DFT results

BeTe (F-43m) | RPBE | a-axis length 5.720 Å; vs observed: a = 5.59 Å (zincblende)
clean (-111) surface of monoclinic HfO2, one impact of a neutral 25 eV Ar atom, incident 75° off normal, on a line 1.67 Å from Hf 0.9 Å below the top and 1.94 Å from O 0.4 Å below the top, slab at 0 K | r²SCAN molecular dynamics (remark: the total energy wasn't well conserved; one trajectory, not a mean) | largest recoil energy imparted to any one oxygen atom of the target 0.37 eV | largest recoil energy imparted to any one hafnium atom of the target 0.38 eV
isolated Ag atom dissolved interstitially in an amorphous Si-rich SiN:H dielectric (H atomic fraction 13%), midgap Fermi level | PBEsol on r²SCAN geometries (remark: not checked against measurements; the glass is a bond-switching model; no lower charge was tried) | energetically favored charge state -1 e
MoO2F2(ads) → MoO2F(ads) + F(ads) on Mo(110) at a F precoverage of 10.7 nm⁻², periodic surface cell of 1.12 square nanometres | optB88-vdW//rev-vdW-DF2 (remark: the same calculation in rev-vdW-DF2 missed its lab check on clean surfaces' barriers; the layer has a lower arrangement that the search missed; the saddle has no imaginary mode on a rigid slab; the layer rearranges into a higher form than its reference, and a lower one may exist; an earlier saddle may be higher) | E_a,app (from the gas-phase reactant) -2.94 eV | TS energy shift, covered minus clean surface, gas-referenced 0.73 eV
amorphous In-Zn mixed oxide with a molar In-to-Zn ratio of 2:1, Zn atom (bonded to 4 O; 3.54 Å from the defect) at two interstitial H from a split H2 (charge 0; as one H on metal and a hydroxyl; the metals nearest to either H are Zn at 1.8 Å, In at 2.0 Å, Zn at 2.5 Å, In at 2.6 Å and In at 2.6 Å) | LAK on r²SCAN geometries (remark: such values missed their lab check; a learned potential made the glass) | zinc-67 quadrupolar coupling C_Q 17.9 MHz
zinc-blende ZnS (F-43m), interstitial C | DD-RSH-CAM (remark: a lower state may be missing; this method missed its lab check) | (+/0) defect level above the top of the valence band 1.83 eV | (+/0) defect level below the bottom of the conduction band 2.26 eV | (0/-) defect level above the top of the valence band 3.04 eV | (0/-) defect level below the bottom of the conduction band 1.05 eV | (-/2-) defect level above the top of the valence band 3.51 eV | (-/2-) defect level below the bottom of the conduction band 0.58 eV
clean Co(0001), surface Co atom (bonded to 9 Co, and to W of the adsorbate; 0.2 Å below the adsorbate-free surface's top heavy atom) beside reacted WCl6 (split into Cl4W (on Co) and 2 × Cl (on Co)), coverage 1.19 × 10¹⁴ cm⁻² | RPBE ΔSCF on r²SCAN+rVV10 geometries (remark: its lab check passed, but had no case like this; its calibration, in a metal, may not carry over; other products may be lower; about the mean of a spin-split line) | BE(Co 2p3/2) relative to the Fermi edge with single-line experimental calibration 778.63 eV
Te diffusion along the Σ5(310)[001] STGB in fcc Rh | GGA-PBEsol (remark: the same calculation in r2SCAN missed its lab check; may depend on the cell's width) | Q = E_f + E_m along [001] (E_f = 0 if no defect must form) 1.81 eV | activation energy in the easiest direction minus the bulk value -1.70 eV | activation energy in the easiest direction minus the bulk value, plus the segregation energy -2.76 eV